{"formula": "In3VO6", "sg": "R-3", "xc": "harmonic phonons (r²SCAN+U, with PBEsol+U's Born charges)", "lowest optical phonon frequency at Γ from r2SCAN+U (negative if imaginary) [1/cm]": 86, "max. phonon frequency at q = 0 (r2SCAN+U, without NAC) [1/cm]": 663, "minimum phonon frequency over cell-doubling q-points calculated with r2SCAN+U (negative values indicate imaginary modes) [1/cm]": -128, "wavenumber of the largest imaginary mode at the r²SCAN+U level (written as negative, 0 if absent) [1/cm]": -128, "maximum phonon frequency (r2SCAN+U) [1/cm]": 669}
{"formula": "NaGdTiO₄", "sg": "Pbcm, orthorhombic", "xc": "harmonic phonons (r²SCAN+U, with PBEsol's Born charges)", "lowest optical phonon frequency at Γ from r2SCAN+U (negative if imaginary) [1/cm]": -83, "max. phonon frequency at q = 0 (r2SCAN+U, without NAC) [1/cm]": 905, "minimum phonon frequency over cell-doubling q-points calculated with r2SCAN+U (negative values indicate imaginary modes) [1/cm]": -75, "wavenumber of the largest imaginary mode at the r²SCAN+U level (written as negative, 0 if absent) [1/cm]": -83, "maximum phonon frequency (r2SCAN+U) [1/cm]": 914}
{"formula": "CoTi2O5", "sg": "Cmcm", "xc": "harmonic phonons (r²SCAN+U, with PBEsol+U's Born charges)", "lowest optical phonon frequency at Γ from r2SCAN+U (negative if imaginary) [1/cm]": 105, "max. phonon frequency at q = 0 (r2SCAN+U, without NAC) [1/cm]": 776, "minimum phonon frequency over cell-doubling q-points calculated with r2SCAN+U (negative values indicate imaginary modes) [1/cm]": 64, "wavenumber of the largest imaginary mode at the r²SCAN+U level (written as negative, 0 if absent) [1/cm]": 0, "maximum phonon frequency (r2SCAN+U) [1/cm]": 859, "r²SCAN+U mean phonon frequency ⟨ω⟩ [1/cm]": 377}
{"formula": "Zn2NiTa2O8", "sg": "C2/c", "xc": "harmonic phonons (r²SCAN+U, with PBEsol+U's Born charges)", "lowest optical phonon frequency at Γ from r2SCAN+U (negative if imaginary) [1/cm]": 67, "max. phonon frequency at q = 0 (r2SCAN+U, without NAC) [1/cm]": 857, "minimum phonon frequency over cell-doubling q-points calculated with r2SCAN+U (negative values indicate imaginary modes) [1/cm]": 29, "wavenumber of the largest imaginary mode at the r²SCAN+U level (written as negative, 0 if absent) [1/cm]": 0, "maximum phonon frequency (r2SCAN+U) [1/cm]": 858, "r²SCAN+U mean phonon frequency ⟨ω⟩ [1/cm]": 355}
{"formula": "BaCu₈Mg₂V₆O₂₆", "sg": "Pm, monoclinic", "xc": "harmonic phonons (r²SCAN+U, with PBEsol+U's Born charges)", "lowest optical phonon frequency at Γ from r2SCAN+U (negative if imaginary) [1/cm]": -28, "max. phonon frequency at q = 0 (r2SCAN+U, without NAC) [1/cm]": 970, "minimum phonon frequency over cell-doubling q-points calculated with r2SCAN+U (negative values indicate imaginary modes) [1/cm]": -31, "wavenumber of the largest imaginary mode at the r²SCAN+U level (written as negative, 0 if absent) [1/cm]": -31, "maximum phonon frequency (r2SCAN+U) [1/cm]": 1003}
{"formula": "yttrium francisite (YCu₃O₂(SeO₃)₂Cl)", "xc": "harmonic phonons (r²SCAN+U, with PBEsol+U's Born charges)", "lowest optical phonon frequency at Γ from r2SCAN+U (negative if imaginary) [1/cm]": -3, "max. phonon frequency at q = 0 (r2SCAN+U, without NAC) [1/cm]": 830, "minimum phonon frequency over cell-doubling q-points calculated with r2SCAN+U (negative values indicate imaginary modes) [1/cm]": -8, "maximum phonon frequency (r2SCAN+U) [1/cm]": 834}
{"formula": "GdCuO₂", "sg": "R3̄m, rhombohedral", "xc": "harmonic phonons (r²SCAN+U, with PBEsol's Born charges)", "lowest optical phonon frequency at Γ from r2SCAN+U (negative if imaginary) [1/cm]": 112, "max. phonon frequency at q = 0 (r2SCAN+U, without NAC) [1/cm]": 659, "minimum phonon frequency over cell-doubling q-points calculated with r2SCAN+U (negative values indicate imaginary modes) [1/cm]": 26, "wavenumber of the largest imaginary mode at the r²SCAN+U level (written as negative, 0 if absent) [1/cm]": 0, "maximum phonon frequency (r2SCAN+U) [1/cm]": 718, "r²SCAN+U mean phonon frequency ⟨ω⟩ [1/cm]": 283}
{"formula": "CrZr₂O₆", "sg": "P1̄, triclinic", "xc": "r²SCAN+U, harmonic", "lowest optical phonon frequency at Γ from r2SCAN+U (negative if imaginary) [1/cm]": 74, "max. phonon frequency at q = 0 (r2SCAN+U, without NAC) [1/cm]": 776, "minimum phonon frequency over cell-doubling q-points calculated with r2SCAN+U (negative values indicate imaginary modes) [1/cm]": -35, "wavenumber of the largest imaginary mode at the r²SCAN+U level (written as negative, 0 if absent) [1/cm]": -35, "maximum phonon frequency (r2SCAN+U) [1/cm]": 797}
{"formula": "VO", "sg": "Pmmn, orthorhombic", "xc": "harmonic phonons (r²SCAN+U, with PBEsol+U's Born charges)", "lowest optical phonon frequency at Γ from r2SCAN+U (negative if imaginary) [1/cm]": 197, "max. phonon frequency at q = 0 (r2SCAN+U, without NAC) [1/cm]": 472, "minimum phonon frequency over cell-doubling q-points calculated with r2SCAN+U (negative values indicate imaginary modes) [1/cm]": 137, "wavenumber of the largest imaginary mode at the r²SCAN+U level (written as negative, 0 if absent) [1/cm]": 0, "maximum phonon frequency (r2SCAN+U) [1/cm]": 613, "r²SCAN+U mean phonon frequency ⟨ω⟩ [1/cm]": 347}
{"formula": "NiTiTeO₆", "sg": "P4₂nm, tetragonal", "xc": "harmonic phonons (r²SCAN+U, with PBEsol+U's Born charges)", "lowest optical phonon frequency at Γ from r2SCAN+U (negative if imaginary) [1/cm]": 106, "max. phonon frequency at q = 0 (r2SCAN+U, without NAC) [1/cm]": 816, "minimum phonon frequency over cell-doubling q-points calculated with r2SCAN+U (negative values indicate imaginary modes) [1/cm]": 65, "wavenumber of the largest imaginary mode at the r²SCAN+U level (written as negative, 0 if absent) [1/cm]": 0, "maximum phonon frequency (r2SCAN+U) [1/cm]": 816, "r²SCAN+U mean phonon frequency ⟨ω⟩ [1/cm]": 403}
{"formula": "Cu₆CoO₈Cl", "sg": "Fm3̄m, cubic", "case": "element: Co", "xc": "r²SCAN+U, harmonic", "lowest optical phonon frequency at Γ from r2SCAN+U (negative if imaginary) [1/cm]": 84, "max. phonon frequency at q = 0 (r2SCAN+U, without NAC) [1/cm]": 624, "minimum phonon frequency over cell-doubling q-points calculated with r2SCAN+U (negative values indicate imaginary modes) [1/cm]": 81, "wavenumber of the largest imaginary mode at the r²SCAN+U level (written as negative, 0 if absent) [1/cm]": 0, "maximum phonon frequency (r2SCAN+U) [1/cm]": 628, "r²SCAN+U mean phonon frequency ⟨ω⟩ [1/cm]": 335}
{"formula": "BaMn₂O₄", "sg": "P2₁/c, monoclinic", "xc": "harmonic phonons (r²SCAN+U, with PBEsol+U's Born charges)", "lowest optical phonon frequency at Γ from r2SCAN+U (negative if imaginary) [1/cm]": 67, "max. phonon frequency at q = 0 (r2SCAN+U, without NAC) [1/cm]": 613, "minimum phonon frequency over cell-doubling q-points calculated with r2SCAN+U (negative values indicate imaginary modes) [1/cm]": 51, "wavenumber of the largest imaginary mode at the r²SCAN+U level (written as negative, 0 if absent) [1/cm]": 0, "maximum phonon frequency (r2SCAN+U) [1/cm]": 684, "r²SCAN+U mean phonon frequency ⟨ω⟩ [1/cm]": 328}
{"formula": "Gd₃CuO₆", "sg": "P1̄, triclinic", "xc": "harmonic phonons (r²SCAN+U, with PBEsol's Born charges)", "lowest optical phonon frequency at Γ from r2SCAN+U (negative if imaginary) [1/cm]": 73, "max. phonon frequency at q = 0 (r2SCAN+U, without NAC) [1/cm]": 629, "minimum phonon frequency over cell-doubling q-points calculated with r2SCAN+U (negative values indicate imaginary modes) [1/cm]": -34, "wavenumber of the largest imaginary mode at the r²SCAN+U level (written as negative, 0 if absent) [1/cm]": -34, "maximum phonon frequency (r2SCAN+U) [1/cm]": 648}
{"formula": "CaFe₃Si₄O₁₂", "sg": "C2, monoclinic", "xc": "harmonic phonons (r²SCAN+U, with PBEsol+U's Born charges)", "lowest optical phonon frequency at Γ from r2SCAN+U (negative if imaginary) [1/cm]": -77, "max. phonon frequency at q = 0 (r2SCAN+U, without NAC) [1/cm]": 1040, "minimum phonon frequency over cell-doubling q-points calculated with r2SCAN+U (negative values indicate imaginary modes) [1/cm]": -314, "wavenumber of the largest imaginary mode at the r²SCAN+U level (written as negative, 0 if absent) [1/cm]": -314, "maximum phonon frequency (r2SCAN+U) [1/cm]": 1121}
{"formula": "SrMgMn(PO₄)₂", "sg": "P1̄, triclinic", "xc": "harmonic phonons (r²SCAN+U, with PBEsol+U's Born charges)", "lowest optical phonon frequency at Γ from r2SCAN+U (negative if imaginary) [1/cm]": 54, "r²SCAN+U mean phonon frequency ⟨ω⟩ [1/cm]": 454, "r2SCAN+U ZPE [meV per atom]": 84.4, "maximum phonon frequency (r2SCAN+U) [1/cm]": 1162, "harmonic volumetric heat capacity at 298 K (r2SCAN+U) [MJ/(m³·K)]": 2.335}
{"formula": "pyrochlore Lu₂V₂O₇", "case": "element: Lu", "xc": "harmonic phonons (r²SCAN+U, with PBEsol+U's Born charges)", "lowest optical phonon frequency at Γ from r2SCAN+U (negative if imaginary) [1/cm]": 35, "max. phonon frequency at q = 0 (r2SCAN+U, without NAC) [1/cm]": 766, "minimum phonon frequency over cell-doubling q-points calculated with r2SCAN+U (negative values indicate imaginary modes) [1/cm]": 20, "wavenumber of the largest imaginary mode at the r²SCAN+U level (written as negative, 0 if absent) [1/cm]": 0, "maximum phonon frequency (r2SCAN+U) [1/cm]": 788, "r²SCAN+U mean phonon frequency ⟨ω⟩ [1/cm]": 332}